Simulation summary

r2SCAN with spin-orbit coupling, by independent particles and with the shift to HSE06's gap, at long wavelengths gives Bi12TiO20 (I23, No. 197) (gap: HSE06, wavelength: 633, thickness: 500) a zero-frequency IPA refractive index n(0) including spin–orbit interaction of 2.383 and a static birefringence Δn (IPA, with SOC) of 0.000.

r2SCAN with spin-orbit coupling, by independent particles and with the shift to HSE06's gap, at long wavelengths gives SnAs4O12 (Pbcn) (gap: HSE06, wavelength: 589, thickness: 500) a zero-frequency IPA refractive index n(0) including spin–orbit interaction of 1.75 and a static birefringence Δn (IPA, with SOC) of 0.046.

r2SCAN with spin-orbit coupling, by independent particles and with the shift to HSE06's gap, at long wavelengths gives TeSe2 (C2, No. 5) (gap: HSE06, wavelength: 589, thickness: 500) a zero-frequency IPA refractive index n(0) including spin–orbit interaction of 4.99 and a static birefringence Δn (IPA, with SOC) of 1.479.

r2SCAN with spin-orbit coupling, by independent particles and with the shift to HSE06's gap, at long wavelengths predicts that CdSnAsP (I212121, No. 24) (gap: HSE06, wavelength: 589, thickness: 500) has a zero-frequency IPA refractive index n(0) including spin–orbit interaction of 3.39 and a static birefringence Δn (IPA, with SOC) of 0.065.

r2SCAN with spin-orbit coupling, by independent particles and with the shift to HSE06's gap, at long wavelengths predicts that bismuth tungstate (Aea2, No. 41) (gap: HSE06, wavelength: 589, thickness: 500) has a zero-frequency IPA refractive index n(0) including spin–orbit interaction of 2.37 and a static birefringence Δn (IPA, with SOC) of 0.039.

r2SCAN with spin-orbit coupling, by independent particles and with the shift to HSE06's gap, at long wavelengths gives Li2PbHfF8 (I-4, No. 82) (gap: HSE06, wavelength: 589, thickness: 500) a zero-frequency IPA refractive index n(0) including spin–orbit interaction of 1.617 and a static birefringence Δn (IPA, with SOC) of 0.013.

r2SCAN with spin-orbit coupling, by independent particles and with the shift to HSE06's gap, at long wavelengths gives Cu2BeSiTe4 (I-42m) (gap: HSE06, wavelength: 589, thickness: 500) a zero-frequency IPA refractive index n(0) including spin–orbit interaction of 3.14 and a static birefringence Δn (IPA, with SOC) of 0.098.